Simulation summary

Within DFT (r2SCAN), Cs1 H4 K1 Rb2 [No. 123] is found to have a mass density of 2.596 g/cm3, an avg. NN distance r_NN of 3.024 Å, a unit cell dimension a of 6.058 Å, a lattice parameter c of 6.048 Å, an average bond length from Rb to its 6 closest atoms of 3.027 Å and an average bond length from Cs to its 6 closest atoms of 3.027 Å.
Within DFT (r2SCAN), Lu1 O6 P1 Sr2 [No. 225] (started as R-3) is found to have a mass density of 6.750 g/cm3, an avg. NN distance r_NN of 1.976 Å, a unit cell dimension a of 7.773 Å and a minimum Lu–neighbor distance d_min of 2.160 Å.
Ca2SSe [P4/mmm] was studied in DFT (r2SCAN), where its mass density equals 3.222 g/cm3, its avg. NN distance r_NN equals 2.910 Å, its unit cell dimension a equals 4.115 Å, its lattice parameter c equals 5.819 Å and its average distance from the Ca site to its 6 nearest neighbors equals 2.910 Å.
Within r²SCAN+D3(BJ), Mo1 S2 Se6 Ti3 [No. 25] is found to have a mass density of 5.157 g/cm3, an avg. NN distance r_NN of 2.501 Å, a unit cell dimension a of 3.385 Å, a cell length b of 12.50 Å, a lattice parameter c of 5.919 Å and an average bond length from Ti to its 6 closest atoms of 2.529 Å.
Within DFT (r2SCAN), TiMo2Sn [Ama2] is found to have a mass density of 8.914 g/cm3, an avg. NN distance r_NN of 2.618 Å, a unit cell dimension a of 5.146 Å, a cell length b of 7.182 Å, a lattice parameter c of 7.227 Å and an average distance from the Mo site to its 14 nearest neighbors of 2.969 Å.
Within DFT (r2SCAN), Al3 Ga1 Sb4 [No. 38] is found to have a mass density of 4.514 g/cm3, an avg. NN distance r_NN of 2.667 Å, a unit cell dimension a of 4.364 Å, a cell length b of 8.723 Å, a lattice parameter c of 12.32 Å and an average distance from the Sb site to its 4 nearest neighbors of 2.670 Å.
Within DFT (r2SCAN), CuAgHgGeSe3Te [P1] is found to have a mass density of 6.427 g/cm3, an avg. NN distance r_NN of 2.489 Å, a unit cell dimension a of 5.997 Å, a cell length b of 6.049 Å, a lattice parameter c of 7.120 Å and an average bond length from Ag to its 4 closest atoms of 2.666 Å.
Within DFT (r2SCAN), Ba1 Br2 Sr1 [No. 166] is found to have a mass density of 3.371 g/cm3, an avg. NN distance r_NN of 3.157 Å, a unit cell dimension a of 4.858 Å, a lattice parameter c of 27.82 Å and an average distance from the Ba site to its 2 nearest neighbors of 3.285 Å.
Within DFT (r2SCAN), Cu1 Sn2 [No. 140] is found to have a mass density of 7.997 g/cm3, an avg. NN distance r_NN of 2.836 Å, a unit cell dimension a of 6.706 Å, a lattice parameter c of 5.558 Å and an average bond length from Sn to its 15 closest atoms of 3.292 Å.
Within DFT (r2SCAN), Hg2 Sn1 Te4 Zn1 [No. 25] is found to have a mass density of 6.369 g/cm3, an avg. NN distance r_NN of 2.768 Å, a unit cell dimension a of 4.527 Å, a cell length b of 10.15 Å, a lattice parameter c of 6.219 Å and an average distance from the Sn site to its 4 nearest neighbors of 3.093 Å.
Within DFT (r2SCAN), HgZnO2 [R3m] is found to have a mass density of 8.691 g/cm3, an avg. NN distance r_NN of 2.027 Å, a unit cell dimension a of 3.327 Å, a lattice parameter c of 35.62 Å and an average distance from the O site to its 4 nearest neighbors of 2.120 Å.
Within DFT (r2SCAN), Ba2Zn4AlGaSn2 [Amm2] is found to have a mass density of 6.034 g/cm3, an avg. NN distance r_NN of 2.830 Å, a lattice parameter c of 11.18 Å, an average bond length from Al to its 5 closest atoms of 2.680 Å and an average bond length from Ga to its 5 closest atoms of 2.652 Å.
Within DFT (r2SCAN), Ru3 Sc2 Si3 Zr1 [No. 38] is found to have a mass density of 6.748 g/cm3, an avg. NN distance r_NN of 2.553 Å, a unit cell dimension a of 3.467 Å, a cell length b of 11.80 Å, a lattice parameter c of 6.842 Å and an average distance from the Zr site to its 11 nearest neighbors of 2.856 Å.
Within DFT (r2SCAN), Ni1 Rh2 Zn3 [No. 123] is found to have a mass density of 10.01 g/cm3, an avg. NN distance r_NN of 2.533 Å, a unit cell dimension a of 2.960 Å, a lattice parameter c of 8.721 Å and an average distance from the Rh site to its 13 nearest neighbors of 2.714 Å.
Within DFT (r2SCAN), Al2 Nb3 V3 [No. 107] is found to have a mass density of 6.428 g/cm3, an avg. NN distance r_NN of 2.683 Å, a unit cell dimension a of 4.550 Å, a lattice parameter c of 12.12 Å, an average bond length from V to its 8 closest atoms of 2.688 Å and an average bond length from Nb to its 8 closest atoms of 2.742 Å.
N2 Na1 Sb1 [No. 166] was studied in DFT (PBEsol), where its mass density equals 5.704 g/cm3, its avg. NN distance r_NN equals 2.250 Å, its unit cell dimension a equals 3.176 Å, its lattice parameter c equals 17.27 Å and its average distance from the Sb site to its 6 nearest neighbors equals 2.156 Å.
Within DFT (r2SCAN), Ca1 Ga2 O4 [No. 4] is found to have a mass density of 4.287 g/cm3, an avg. NN distance r_NN of 1.903 Å, a unit cell dimension a of 5.251 Å, a cell length b of 8.806 Å, a lattice parameter c of 8.193 Å and a conventional-cell β of 95.07 deg.
Al3 In1 Te4 [No. 221] was studied in DFT (r2SCAN), where its mass density equals 5.562 g/cm3, its avg. NN distance r_NN equals 2.976 Å, its unit cell dimension a equals 5.952 Å, its average bond length from In to its 6 closest atoms equals 2.976 Å and its average bond length from Al to its 6 closest atoms equals 2.976 Å.
Within DFT (r2SCAN), Au1 In1 N2 Zr4 [No. 187] is found to have a mass density of 8.601 g/cm3, an avg. NN distance r_NN of 2.463 Å, a unit cell dimension a of 3.307 Å, a lattice parameter c of 14.36 Å and an average distance from the In site to its 12 nearest neighbors of 3.214 Å.
Within DFT (r2SCAN), LuCo2B2 [Fddd] is found to have a mass density of 9.084 g/cm3, an avg. NN distance r_NN of 2.083 Å, a unit cell dimension a of 5.464 Å, a cell length b of 8.523 Å, a lattice parameter c of 9.874 Å and an average distance from the Lu site to its 18 nearest neighbors of 2.931 Å.
Ge2 Y1 [No. 191] was studied in DFT (r2SCAN), where its mass density equals 6.019 g/cm3, its avg. NN distance r_NN equals 2.742 Å, its unit cell dimension a equals 4.361 Å, its lattice parameter c equals 3.922 Å and its average distance from the Ge site to its 3 nearest neighbors equals 2.518 Å. Experiment gives it a = 3.935, c = 4.139 Å (AlB2 type).
Within DFT (r2SCAN), As7 Ca4 Sn1 [No. 8] is found to have a mass density of 4.705 g/cm3, an avg. NN distance r_NN of 2.704 Å, a unit cell dimension a of 8.896 Å, a cell length b of 7.686 Å, a lattice parameter c of 8.615 Å and a conventional-cell β of 105.7 deg.
Within DFT (r2SCAN), Bi1 Nb1 Os1 [No. 216] is found to have a mass density of 12.97 g/cm3, an avg. NN distance r_NN of 2.735 Å, a unit cell dimension a of 6.316 Å and an average distance from the Bi site to its 4 nearest neighbors of 2.735 Å.
Cu2 Ga1 In1 Te4 [No. 121] was studied in DFT (r2SCAN), where its mass density equals 5.928 g/cm3, its avg. NN distance r_NN equals 2.618 Å, its unit cell dimension a equals 6.141 Å, its lattice parameter c equals 12.21 Å and its average distance from the Te site to its 4 nearest neighbors equals 2.658 Å.